1. SnSi4CGe4 (I-4m2, #119), neutral Sn interstitial, 50-atom cell, chemical potentials of the pure elements: DFT (PBEsol) defect formation energy 2.82 eV
2. Sr2Pd3AgBi4 (P-4m2, #115), neutral antisite Pd on the Bi sublattice (site 3 of 3), 30-atom cell, chemical potentials of the pure elements: PET-MAD-S 1.6 (machine-learned potential) defect formation energy 1.28 eV
3. Hf3TiSe4Te4 (P3m1, #156), neutral Te monovacancy (site 1 of 4), 36-atom cell, chemical potentials of the pure elements: BEEF-vdW (remark: doubtful: it includes the strain energy of another functional's geometry) defect formation energy 1.47 eV
4. Sn4Sb3Te (Cmmm, #65), neutral Sb monovacancy (site 1 of 2), 32-atom cell, chemical potentials of the pure elements: PET-MAD-S 1.6 (machine-learned potential) defect formation energy 0.86 eV
5. CaScS2 (R-3m, #166), neutral interstitial N, 28-atom cell, chemical potentials of the pure elements: r2SCAN meta-GGA defect formation energy 0.80 eV
6. Y2Sc4InN7 (Imm2, #44), neutral N monovacancy (site 1 of 7), 28-atom cell, chemical potentials of the pure elements: PET-OMAD-S (machine-learned potential) defect formation energy 2.48 eV
7. LiScC2O6 (R-3, #148), neutral O monovacancy, 30-atom cell, chemical potentials of the pure elements: r2SCAN meta-GGA defect formation energy 4.85 eV
8. Ca2AgO6I (R3, #146), neutral I interstitial, 30-atom cell, chemical potentials of the pure elements: PET-OMat-S (machine-learned potential) defect formation energy 2.32 eV
9. Ti3In (Pm-3n, #223), neutral Ti monovacancy, In-rich limit, 32-atom supercell: HSE06 hybrid DFT (remark: doubtful: it includes the strain energy of another functional's geometry) defect formation energy 1.80 eV
10. Y2Sc3AlN6 (C2), neutral Y vacancy (site 1 of 2), 48-atom cell, from the pure elements: r2SCAN+D3(BJ) defect formation energy 9.09 eV
11. In5GaP4Sb2 (Cm, #8), neutral Sb interstitial, 36-atom cell, chemical potentials of the pure elements: HSE06 hybrid DFT (remark: doubtful: it includes the strain energy of another functional's geometry) defect formation energy 2.60 eV
12. Zr6PtGe2 (P31m, #157), neutral Zr monovacancy (4-fold site), 27-atom cell, chemical potentials of the pure elements: PET-OMat-S (machine-learned potential) defect formation energy 2.09 eV